r²SCAN ΔSCF gives Zn on Si's site next to interstitial F in diamond cubic Si (space group Fd-3m) (charge -1, atom: Si with 3 Si at 2.31 to 2.34 Å, 1 Zn at 2.33 Å and 1 F at 2.94 Å, 2.3 Å from the defect) (remark: such values missed their lab check; one k-point can split like atoms by about 0.3 eV; the frozen core may make Si's shifts 10 to 20% too large) a Si 2p binding energy shift with respect to the pristine bulk of -1.10 eV, a Si 2p initial-state CLS vs. defect-free bulk of -1.05 eV and a final-state term of the Si 2p CLS (referenced to the defect-free bulk) of -0.05 eV.
PBEsol ΔSCF on r²SCAN+rVV10 geometries predicts that a Si atom (in ClSi; bonded to Cl, and to 3 Ru of the surface) of reacted Si2Cl6 (split into ClSi (on Ru), 3 × Cl (on Ru) and Cl2Si (on Ru)) on bare Ru(0001) slab (coverage 0.99 per nm²) (remark: not checked against measurements; other products may be lower) has a Si 2p3/2 binding energy shift with respect to Si bound to 3 Cl and another Si in gaseous Si2Cl6 (adsorbate-free surface's work function added) of -3.91 eV.
r²SCAN+rVV10 gives tetragonal (P42/nmc) Hf0.5Zr0.5O2 with La on 6.25% of the cation sites and F on 3.12% of the anion sites (stress-free, one quasi-random Hf15Zr15La2O62F2 cell) a La effective coordination number of 7.8, a mean bond distance of La to its bonded neighbours of 2.417 Å, a Hf effective coordination number of 6.6, a mean bond distance of Hf to its bonded neighbours of 2.139 Å, a Zr effective coordination number of 6.6 and a mean bond distance of Zr to its bonded neighbours of 2.151 Å.
r²SCAN+rVV10 predicts that the reaction MoO2Cl2 → MoO2Cl2* (in which the surface's O-Si bond parts) at a full inhibitor layer of aniline (bound by aniline → C6H6N* + H*; 1.4 per nm²) on dried amorphous SiO2, with strained, exposed Si and 1.4 free OH per nm² (1.45 nm² cell) (remark: one patch of a glass that a learned potential made; the slab has a lower form) has a min of the two reacting O-Si distances at the TS of 1.76 Å, a longer reacting O-Si distance at the transition state of 2.16 Å and a TS bond length of the reacting Mo–O pair of 2.04 Å.
RPBE gives W-segregated Ru(0001)/TaN(0001) coincidence interface, with TaN in the WC prototype and N-terminated (one solute atom per 1.01 nm², matched at 16:13 surface cells, rotated by 13.9°, TaN strained by 2.2% and 2.2%) (remark: not checked against measurements; an idealized interface, with no sites tried inside the TaN) a lowest segregation energy, referenced to a substitutional site in bulk Ru (negative values favour segregation) of -0.60 eV.
r2SCAN gives a Zn atom (bonded to 4 O; 2.81 Å from the defect) at an O vacancy holding two H (charge +2; as one H on metal and a hydroxyl; the missing O was bonded to 3 In and 1 Zn; nearest metals In at 2.0 Å, In at 2.3 Å, In at 2.4 Å, Zn at 2.4 Å and Zn at 3.0 Å) in InGaZnO4 in the amorphous phase (remark: such values missed their lab check; a learned potential made the glass) a zinc-67 quadrupolar coupling C_Q of 28.1 MHz and a quadrupole asymmetry parameter η of 0.41.
ωB97X-D3(BJ) gives the SiCl(CH3)3 + SiH3N(CH3)2 → SiCl(CH3)2(N(CH3)2) + SiH3CH3 ligand-transfer reaction in the gas phase a d(Si–N) of the new bond in the first product of 1.71 Å, a Mayer bond order of the first product's new silicon–nitrogen bond of 1.16, a Si Hirshfeld charge (first product) of 0.40 e, a length of the newly formed Si–C bond in the second product of 1.87 Å, a Mayer bond order (MBO) of the newly formed Si–C bond in the second product of 1.10 and a Si Hirshfeld charge (product 2) of 0.31 e.
RPBE on r²SCAN geometries predicts that Pd on Ta's site in amorphous Ta4N5 (mean over sites) (remark: not checked against measurements; a learned potential made the glass; sites were chosen for an easy hop of the host's atom) has a jump barrier into an adjacent tantalum vacancy of 0.82 eV.